DFT results

Q: What does optB88-vdW//rev-vdW-DF2 give for adsorbed atomic nitrogen on N/Ti-terminated TiN(100) (A = 1.07 nm²) (remark: not checked against measurements)?
A: The average formation energy per adsorbed species at 0.9 per square nanometre, relative to N₂ in the gas phase is 1.03 eV.

Q: What does RPBE on rescaled rev-vdW-DF2 geometries give for a single N-for-Ta substitution 1.3 Å under the terminating Al plane of Al₃Ta(110) (off-site relaxation of N) (remark: the same calculation in rev-vdW-DF2 missed its lab check on pure metals)?
A: The substitution energy E_sub with NH₃ gas minus 3/2 H₂ as the N reservoir and solid Ta as the Ta reservoir is 2.56 eV and the segregation energy E_seg with respect to the same type of site at a depth of 4.0 Å (negative if this site is favoured) is 0.07 eV.

Q: What does rev-vdW-DF2 give for the (100) surface plane of AlCu (C2/m) (outer planes as cut: Cu/Cu/Al/Al at depths of 0.0/0.2/1.0/1.3 Å, axes: 12.1 × 4.1 × 6.9 Å) (remark: not checked against measurements)?
A: The WF is 4.40 eV.

Task: estimate the scalar-relativistic PBE0 result for the Sr + Pb system (two neutral atoms in free space) (lowest-energy state found, zero impact parameter, as a function of c.m. collision energy) (remark: not checked against measurements; lacks spin-orbit coupling, which matters here).
Answer: turning-point distance for a collision energy of 1 eV 2.425 Å, turning-point distance for a collision energy of 3 eV 2.225 Å, turning-point distance for a collision energy of 10 eV 1.903 Å, turning-point distance for a collision energy of 30 eV 1.592 Å and turning-point distance for a collision energy of 100 eV 1.261 Å

Task: estimate the RPBE on rescaled r2SCAN geometries result for an unsupported 1.86-nm-thick nanosheet with (111) faces, made of Cu (copper) (Fm3̄m) (thickness: 9 atomic layers, adsorbate: F (ordered, top side only), coverage: 9 atoms/nm²).
Answer: density of states at the Fermi energy per conductor atom 0.322 states/(eV atom)

Q: What does rev-vdW-DF2 give for CHCCHCHCC(ads) → CCCHCHCC(ads) + H(ads) on the Mo(110) surface (remark: this method missed its lab check)?
A: The transition-state energy relative to the adsorbed reactant is 1.12 eV.

Q: What does optB88-vdW//rev-vdW-DF2 give for the reaction Ru(C₂H₅)Cl(CO)₃* + H* → RuCl(CO)₃* + C₂H₆* on Al-terminated RuAl(100) (remark: the same calculation in rev-vdW-DF2 missed its lab check; a much lower path may exist)?
A: The Ea relative to separately adsorbed reactants is 1.68 eV.

Task: estimate the ωB97M-V//PBE0-D3(BJ) result for the gas-phase reaction SeH(NEtMe) → SeH + NEtMe (remark: not checked against measurements).
Answer: bond dissociation enthalpy at 298 K 195.5 kJ/mol, reaction free energy at 298 K and 1 bar 146 kJ/mol, reaction free energy at 500 K and 1 bar 114 kJ/mol and reaction free energy at 700 K and 1 bar 82 kJ/mol

Task: estimate the ωB97X-D3(BJ) result for gaseous TaMeCl⁺ (triplet, cation of: chloro(methyl)tantalum).
Answer: Hirshfeld partial charge on tantalum 0.92 e, Hirshfeld partial charge on the methyl (Me) ligand 0.05 e, Hirshfeld partial charge on chlorine 0.02 e, Hirshfeld spin population on the Ta atom 1.92, methyl Hirshfeld spin population 0.04 and Hirshfeld spin population on the Cl atom 0.04

Q: What does LAK with a full core hole on r2SCAN geometries give for an O atom (neighbours Ga at 1.85 Å (which has 4 O), Zn at 1.96 Å (4 O), Zn at 2.03 Å (4 O), In at 2.35 Å (6 O)) in amorphous InGaZnO4 (defect-free, quenched sample 3, 1 eV broadening, energy scale calibrated to ZnO's measured peak) (remark: not checked against measurements; a learned potential made the glass)?
A: The O K-edge σ_abs at peak 1 of 3 is 1.01 Mb, the O K-edge absorption cross section at the 2nd of 3 peaks is 1.12 Mb and the absolute height of the 3rd of 3 oxygen K-edge absorption peaks is 0.33 Mb.

Task: estimate the HISS result for V_O defect in the interface region of a-Al₂O₃ on a-InGa₃Zn₂O₈ (5.2 Å into the a-Al₂O₃ from interface 1) (remark: one site in one model; one charge is only metastable; the same calculation in HSE06 missed its lab check).
Answer: ε(+1/0) − E_VBM, a-InGa₃Zn₂O₈ 4.34 eV

Q: What does HISS give for Si dangling bond with two Si and one O back bonds near the interface of Si(001) with a HfO₂/SiO₂ stack (0.5 Å into the Si from interface 4, the lower (001) face of Si against SiO2, total charge 0, reaction: Si-H → bare Si + H on a nearby anion) (remark: one path at one site in one model; the products have a lower arrangement; the same calculation in HSE06 missed its lab check)?
A: The Ea,rev is 0.09 eV and the reaction energy (negative = exothermic) is 2.84 eV.

Task: estimate the r2SCAN+rVV10//rev-vdW-DF2 result for cyclo[C(CH3)(SiH)CHCHCHCH] adsorbed on Sc/Si-terminated ScSi(010) (axes c < a < b) (remark: the same calculation in rev-vdW-DF2 missed its lab check; the program warned about an electronic state).
Answer: reaction energy to form it from the gases CH₄, SiH₄ and H₂ 5.91 eV

Task: estimate the r2SCAN + Boltzmann transport with a constant mean free path result for TiS (titanium monosulfide) (P6̄m2) (at the r2SCAN equilibrium geometry) (remark: this method missed its lab check; a component's sign depends on the scattering that is assumed).
Answer: low-field Hall coefficient R0 for H ∥ a at T = 295 K 43.5 ×10⁻¹⁰ m³/C, normal Hall coefficient at 295 K in a weak magnetic field parallel to c (negative for n-type conduction) -1.06 ×10⁻¹⁰ m³/C and 295 K ordinary Hall coeff. (low field, avg. over directions, − for electrons, + for holes) 28.6 ×10⁻¹⁰ m³/C

Task: estimate the ωB97X-D3(BJ) result for the gas-phase reaction MoOF4 + Si(OH)(CH3)(OSiH3)2 → Mo(OSi(CH3)(OSiH3)2)(OH)F4 (second reactant: a molecular model of a silanol beside a methyl; surface modeled: a low-k organosilicate).
Answer: Hirshfeld atomic charge on molybdenum in reactant 1 1.13 e, r(H-O) for the reacting bond of reactant 2 0.96 Å and H–O Mayer bond order in the second reactant (reacting bond) 0.93

Task: estimate the scalar-relativistic LDA result for the P + I system (two neutral atoms in free space) (lowest-energy state found, zero impact parameter, as a function of c.m. collision energy) (remark: not checked against measurements).
Answer: turning-point distance for a collision energy of 1000 eV 0.571 Å and turning-point distance for a collision energy of 3000 eV 0.3836 Å